Computed values

monoclinic Ti5Al2 in No. 12 was studied in r²SCAN (remark: doubtful: the average over energy may be far from the value at the Fermi level itself, and can even change the other way), where its electronic DOS in a window of about ±0.2 eV centered on the Fermi energy equals 0.931 states/eV per atom. rhombohedral K2RbYI6 in No. 146 was studied in HSE06, where its computed band gap equals 4.69 eV. Within HSE06, rhombohedral ScZn3InO6 in No. 160 is found to have a computed band gap of 3.04 eV. tetragonal Hf2ZrCuN in No. 123 was studied in HSE06, where its computed band gap equals 0.00 eV. MgCdSTe in Pmm2 (-1.5% biaxial strain in the (001) plane) was studied in PET-MAD-S 1.6+D3(BJ) (machine-learned potential), where its total energy per atom referenced to zero strain equals 1.784 meV atom⁻¹ and its mean in-plane stress σ∥ (positive = tensile) equals -0.701 GPa. Within PET-MAD-S 1.6 (machine-learned potential), tetragonal Ba2Ag2SeTeF2 in No. 99 is found to have a Voigt–Reuss–Hill shear modulus of 22.77 GPa, an E_VRH of 58.92 GPa, an elastic modulus C11 of 93.67 GPa, an elastic modulus C12 of 24.70 GPa, an elastic modulus C13 of 37.04 GPa and an elastic modulus C33 of 53.69 GPa. Within BLYP, cubic MgMo2O4 in No. 227 (P = 9 GPa) is found to have an atomic volume of 11.2 Å³ per atom. Within HSE06, trigonal BaHfP2O8 in No. 164 is found to have a computed min. direct gap of 6.411 eV. tetragonal WRu2Ni in No. 123 was studied in HSE06, where its atomic volume equals 13.1 Å³ per atom. Within PBEsol, rhombohedral Ge3C in No. 160 (uniaxial strain ∥ [11-20]: -1.5%) is found to have an average Fermi velocity of 4.285 10⁵ m/s, a free-carrier plasma energy averaged over all directions of 2.796 eV, a directionally averaged resistivity–mean free path product of 36.29 10⁻¹⁶ Ω m², a total energy per atom referenced to zero strain of 1.350 meV atom⁻¹ and an axial stress under uniaxial loading (tensile positive) of -1.683 GPa. Within optB88-vdW, rhombohedral KZnSH in No. 166 is found to have an atomic volume of 19.7 Å³ per atom. Within r²SCAN, monoclinic Sn2Ge2Se3Te in No. 6 (uniaxial strain ∥ [010]: +3%) is found to have a computed band gap of 0.75 eV. tetragonal YGaAl2 in No. 123 was studied in HSE06, where its atomic volume equals 19.0 Å³ per atom. MgHgBeS3 in Imm2 was studied in HSEsol+SOC, where its computed min. direct gap equals 2.584 eV. Within r2SCAN+D3(BJ), trigonal MoReS3Te in No. 156 is found to have a lowest zone-center optical phonon frequency (negative if imaginary) of 25.68 cm^-1. tetragonal Rb2MnBr4 in No. 139 was studied in MACE-MPA-0 (machine-learned potential) (remark: not the ground state), where its formation energy per atom equals -1.51 eV/atom. TiMoSe3Te in P3m1 was studied in rVV10, where its lowest zone-center optical phonon frequency (negative if imaginary) equals 22.26 cm^-1. Within r²SCAN, orthorhombic ScMgAl in No. 74 is found to have a λep of 0.334 and an electron MFP at 300 K of 5.982 nm. tetragonal Sc2VZn in No. 123 (lattice fixed to that of Sc2NbZn) was studied in MS1, where its electronic DOS in a window of about ±0.2 eV centered on the Fermi energy equals 0.972 states/eV per atom. tetragonal SrCaNb2N2O4 in No. 107 was studied in PBEsol (remark: doubtful: the cell and its end members may not have kept one structure), where its ΔH_mix relative to SrNbNO2 (P4mm) and CaNbNO2 (P4mm) equals 2.211 meV atom⁻¹. Within HSEsol+SOC, orthorhombic TaMo2VSi4 in No. 25 is found to have an electronic DOS in a window of about ±0.2 eV centered on the Fermi energy of 0.388 states/eV per atom. Within TM, tetragonal Sc2SbSe in No. 123 is found to have an atomic volume of 22.6 Å³ per atom. tetragonal TiTaCu in No. 129 was studied in EAM (force field) (remark: without LO-TO splitting), where its highest-frequency Γ mode without LO–TO splitting equals 243 cm^-1. Within PBEsol+DMFT, orthorhombic iron monostannide in No. 65 is found to have a largest lasting magnetic moment of any d shell in the paramagnetic regime of 1.585 Bohr magnetons, a largest equal-time local magnetic moment of any d shell of 2.204 Bohr magnetons and a quasi-particle mass in units of the bare band mass of 3.916. Within PBEsol, Fr2Au6Se3S in Cm (remark: without LO-TO splitting) is found to have a highest-frequency Γ mode without LO–TO splitting of 334 cm^-1. CaYAgS3 in C2/m was studied in r2SCAN+D3(BJ)-ATM, where its computed band gap equals 0.94 eV. Within HSE06, tetragonal Sr4CoAu in No. 123 (remark: without LO-TO splitting) is found to have a highest-frequency Γ mode without LO–TO splitting of 119 cm^-1. fluorite-type lutetium dihydride ([001], [110] shear strain component = +3%) was studied in PET-OMat-S (machine-learned potential), where its total energy per atom referenced to zero strain equals 2.489 meV atom⁻¹ and its shear stress equals 2.499 GPa. tetragonal Zr2CuSn in No. 123 was studied in HSE06, where its atomic volume equals 19.7 Å³ per atom. tetragonal Cs2ZnF4 in No. 139 was studied in HSEsol+SOC, where its elastic modulus C33 equals 50.03 GPa, its elastic modulus C44 equals 9.65 GPa, its VRH Poisson's ratio equals 0.307, its polycrystalline longitudinal elastic wave velocity vl equals 3.273 km/s, its transverse acoustic velocity vT in polycrystalline form equals 1.729 km/s and its Debye temperature derived from elastic moduli equals 218.2 K. rhombohedral ZnCd4S2Se3 in No. 160 was studied in LDA, where its computed min. direct gap equals 0.454 eV. Within r²SCAN, trigonal MoGeC2 in No. 156 (lattice fixed to that of MoSiC2) is found to have a mean distance to the closest neighbouring atom of 1.924 angstrom and a ⟨dNN⟩ (Ge site, 4-fold coordination) of 1.919 angstrom.